Simulation summary

Task: estimate the HSE06+D3 result for methane (C2/c) (at a pressure of 4 GPa).
Answer: unit-cell parameter a 6.533 angstrom, lattice parameter b 3.473 angstrom, lattice constant c 6.554 angstrom, crystallographic density Dx 0.831 g/cm3, ⟨dNN⟩ 1.084 angstrom and shortest H–neighbor distance in the first coordination shell 1.083 angstrom